Simulation summary

With r2SCAN, we obtain for a Ti vacancy in a stack of amorphous Ta2O5 between TiN(001) electrodes with 5.2 more O per nm² (interface 1, electrode-side interfacial plane, coordination 5 N + 1 O, 8.6×10^13 cm^-2) (remark: one site in one model) a shortest O-N distance across the vacancy of 2.95 Å.